First-principles data

LAK on r²SCAN geometries predicts that an O atom (bonded to 1 In and 2 Ga; 2.29 Å from the defect) at an O vacancy (charge +2; the missing O was bonded to 2 In and 1 Ga; nearest metals Ga at 2.1 Å, In at 2.4 Å, In at 2.8 Å, Ga at 3.5 Å and In at 3.8 Å) in amorphous InGaZnO4 cooled from the melt at 270 K/ps (remark: such values missed their lab check; a learned potential made the glass; includes a lasting rearrangement of the glass) has a ¹⁷O quadrupole coupling constant (C_Q) of 5.79 MHz.
HSE06 on r²SCAN geometries gives an O atom (bonded to 2 Ga and 1 Zn; to 3 Ga and 1 Zn without the defect; 3.03 Å from the defect) at an O vacancy holding one H (charge -1; as H on metal; the missing O was bonded to 2 In, 1 Ga and 1 Zn; nearest metals In at 2.0 Å, In at 2.2 Å, Ga at 2.2 Å, Zn at 2.3 Å and Ga at 3.5 Å) in a-In–Ga–Zn–O with cation ratio In:Ga:Zn = 1:3:2 (remark: such values missed their lab check; a learned potential made the glass; metals trap two of the electrons, and in HSE06 such forms are almost never as stable as charge +1) a ¹⁷O quadrupole coupling constant (C_Q) of -4.34 MHz.